DFT results

Task: estimate the VASP (PBEsol) result for Cu2O (dopant: Li, doping density: 10^20.7/cm³, growth: 850 °C at anion share 0.1).
Answer: acceptor ionisation energy 0.145 eV

Q: What does VASP (PBEsol) give for magnesium-doped GaN with a dopant concentration of 10^17 cm⁻³, grown at 1150 °C with anion share 0.8 and a hydrogen partial pressure of 10^0 bar (remark: hydrogen from H2 or its compound with the anion, whichever gives it the lower chemical potential)?
A: The acceptor ionisation energy is 0.218 eV.